Computed values

trigonal BaMo(PO4)2 (space group P-3) / r2SCAN+U / minimum phosphorus–oxygen bond distance d_min 1.51 Å / minimum molybdenum–oxygen bond distance d_min 2.02 Å / minimum barium–oxygen bond distance d_min 2.90 Å
hexagonal HfZnGa (space group P63/mmc) / r²SCAN / minimum zinc–gallium bond distance d_min 2.46 Å / minimum hafnium–zinc bond distance d_min 2.92 Å
La3Ni3Ge (space group C2/m) / r²SCAN / minimum nickel–germanium bond distance d_min 2.39 Å / dNN(Ni–Ni) 2.52 Å / minimum lanthanum–nickel bond distance d_min 2.90 Å
cubic Cs2PbHgF6 (space group Fm-3m) / r²SCAN / minimum mercury–fluorine bond distance d_min 2.30 Å / minimum lead–fluorine bond distance d_min 2.40 Å / minimum cesium–fluorine bond distance d_min 3.33 Å
tetragonal ZrTiPd2Cu2In2 (space group P-4m2) / r²SCAN / minimum copper–indium bond distance d_min 2.72 Å / minimum titanium–copper bond distance d_min 2.72 Å / minimum palladium–indium bond distance d_min 2.73 Å / minimum titanium–palladium bond distance d_min 2.73 Å / minimum zirconium–palladium bond distance d_min 2.81 Å
Ti12PtSn3 (space group Pmmm) / r²SCAN / dNN(Ti–Ti) 2.43 Å / minimum titanium–platinum bond distance d_min 2.78 Å / minimum titanium–tin bond distance d_min 2.89 Å
tetragonal Ca2Rh3GaSi4 (space group P-4m2) / r²SCAN / minimum rhodium–silicon bond distance d_min 2.39 Å / minimum gallium–silicon bond distance d_min 2.49 Å / minimum calcium–silicon bond distance d_min 3.09 Å
monoclinic In2P2S6 (space group Pc) / r2SCAN+rVV10 / minimum phosphorus–sulfur bond distance d_min 1.98 Å / minimum indium–sulfur bond distance d_min 2.55 Å
triclinic C10H8Cl2N2S2Si (space group P-1) / r2SCAN+rVV10 / minimum hydrogen–carbon bond distance d_min 1.08 Å / minimum nitrogen–carbon bond distance d_min 1.34 Å / minimum carbon–sulfur bond distance d_min 1.73 Å / minimum nitrogen–silicon bond distance d_min 1.94 Å / minimum silicon–chlorine bond distance d_min 2.18 Å
rhombohedral PaHSeBr (space group R3m) / r2SCAN+rVV10 / minimum protactinium–hydrogen bond distance d_min 2.27 Å / minimum protactinium–selenium bond distance d_min 2.85 Å / minimum hydrogen–bromine bond distance d_min 2.94 Å
rhombohedral ZrNi3 (space group R-3m) / r²SCAN / dNN(Ni–Ni) 2.44 Å / minimum zirconium–nickel bond distance d_min 2.63 Å
hexagonal Y3PtIn3Sn2 (space group P-62m) / r²SCAN / minimum platinum–indium bond distance d_min 2.84 Å / minimum indium–tin bond distance d_min 2.97 Å / minimum yttrium–platinum bond distance d_min 2.97 Å
triclinic CuGaICl3 (space group P1) / r2SCAN+rVV10 / minimum gallium–chlorine bond distance d_min 2.21 Å / minimum copper–chlorine bond distance d_min 2.32 Å / minimum gallium–iodine bond distance d_min 2.53 Å
monoclinic C4H16CoN11O3 (space group C2/c) / r2SCAN+rVV10 / minimum nitrogen–hydrogen bond distance d_min 1.02 Å / minimum carbon–hydrogen bond distance d_min 1.09 Å / dNN(N–N) 1.16 Å / minimum oxygen–nitrogen bond distance d_min 1.24 Å / minimum cobalt–nitrogen bond distance d_min 1.95 Å
Mn3PtO8 (space group R-3m) / r2SCAN+U+rVV10 / minimum manganese–oxygen bond distance d_min 1.91 Å / minimum platinum–oxygen bond distance d_min 2.00 Å
antifluorite potassium hexachloroplatinate / r2SCAN+rVV10 / minimum platinum–chlorine bond distance d_min 2.33 Å / minimum potassium–chlorine bond distance d_min 3.42 Å